Calculated properties

DFT-r2SCAN run on ordered Sn₀.₅Si₀.₅O₂ in Cmmm finished: electron effective mass m* = 0.29 m_e
PET-MAD-S 1.6+D3(BJ) (machine-learned potential) run on ScSbSe₂Te in R3m finished: lowest optical-branch frequency at the BZ center (negative for an imaginary mode) = 41.22 1/cm